PBEsol gives a neutral Ga-on-Zn antisite in Mg3ZnGa4 [P-1] (32-atom cell, from the pure elements) a ΔE_f of -0.1 eV.
PBEsol predicts that a neutral missing F atom (v_{F}) (site 3 of 3) in GaPdF6 [P-1] (32-atom cell, from the pure elements) has a ΔE_f of 2.2 eV.
r2SCAN predicts that the (11-20) face of InSc2Se [R-3m] (5.4 Å film) has a specific surface energy of 1.1 J/m².
bond-order (force field) gives ordered Cd0.2Zn0.8Te [Cm] an atomic volume of 29 Å^3/atom.
r2SCAN gives Sn3Ti6ZrSi [R3m] an enthalpy of formation of -0.5 eV atom⁻¹.
HSE06+D3 predicts that an ultrathin sheet of SnPdSe4 [C2/m] (2 layers) has an ionisation energy of 6.0 eV.
HSE06 predicts that the (100) face of Al2Pt8Rh [C2/m] (13.3 Å film) (remark: doubtful: it includes the strain energy of another functional's geometry) has a specific surface energy of 2.1 J/m².
HSE12 predicts that a Bi-for-Sn substitution (Bi_{Sn}) in SnTe2 (tin ditelluride) [P63mc] (1 in 8) has a mean density of states in a window of roughly ±0.4 eV centred on E_F of 0.362 states/eV per atom.
HSE06 gives a Sn-for-Si substitution (Sn_{Si}) in Au2ScMgSi2 [Amm2] (1 in 8) a substitution energy E_sub of 0.5 eV.
MACE-MPA-0 (machine-learned potential) predicts that Zn2AlInN2O2 [Pc] has an enthalpy of formation of -1.1 eV atom⁻¹.
LDA gives a neutral missing P atom (v_{P}) (site 3 of 4) in ordered InP0.875As0.125 [Pmmm] (32-atom cell, from the pure elements) (remark: doubtful: it includes the strain energy of another functional's geometry) a ΔE_f of 0.1 eV.
r2SCAN+rVV10 gives TiCr2Te5S [Cm] a mean density of states in a window of roughly ±0.4 eV centred on E_F of 0.409 states/eV per atom, a spin polarization near E_F of 19.25 % and a maximum spin magnetic moment on a single atom of 3.130 Bohr magnetons.
r2SCAN predicts that a neutral missing F atom (v_{F}) (next to 2 Bi, 8 F, 1 Hg and 1 Na) in BiHgNaF6 [P3] (27-atom cell, from the pure elements) has a ΔE_f of 4.3 eV.
PBEsol gives an As-for-S substitution (As_{S}) (site 4 of 4) in RbSbS2 [P-1] (1 in 16) (remark: doubtful: the result may have an error that comes from the set-up or the analysis) a maximum spin magnetic moment on a single atom of 0.313 Bohr magnetons.
r2SCAN gives the (110) face of ordered Cs0.5Rb0.5Au [Amm2] (12.1 Å film) an ionisation energy of 2.9 eV.
PBEsol gives V substituting for Ta in TaRhSi [Pnma] (1 in 8) (remark: doubtful: the average over energy may be far from the value at the Fermi level itself, and can even change the other way) a mean density of states in a window of roughly ±0.4 eV centred on E_F of 0.399 states/eV per atom.
r2SCAN gives IrMg4Ca [Pmma] a cell parameter a of 8.705 Å, a length of lattice vector b of 4.243 Å and a unit-cell edge length c of 7.501 Å.
TM predicts that Al3Mn3Si2Ge [Fmm2] (remark: doubtful: the cell isn't fully relaxed) has a directionally averaged hole effective mass (harmonic mean) of 1.114 m_0 and a MnAlSi–MnAlGe mixing energy (I4mm endmembers as reference) of 7.388 meV/atom.
PBEsol gives the (100) face of Zn2Pd5Si [Pbam] (8.1 Å film) a work function of 4.5 eV.
PBEsol gives ordered Hf0.75Zr0.25Fe [P4/mmm] an enthalpy of formation of -0.3 eV atom⁻¹.
HSE06 predicts that a Sn-for-Bi substitution (Sn_{Bi}) in MoBi2O6 [P42/mnm] (12.5% Sn) has a calculated electronic gap between occupied and empty levels of 0.000 eV.
r2SCAN+rVV10 gives the (001) face of TiScSi [P4/nmm] (21.5 Å film) a work function of 3.3 eV.
PET-OMat-S+D3(BJ) (machine-learned potential) gives a neutral missing Ba atom (v_{Ba}) in Au2SrBa4O8 [I4/mmm] (60-atom cell, from the pure elements) a ΔE_f of 4.9 eV.
r2SCAN predicts that Au4Ti3 [I4/mmm] has a mean density of states in a window of roughly ±0.4 eV centred on E_F of 0.549 states/eV per atom, a spin polarization near E_F of 14.43 % and a maximum spin magnetic moment on a single atom of 0.555 Bohr magnetons.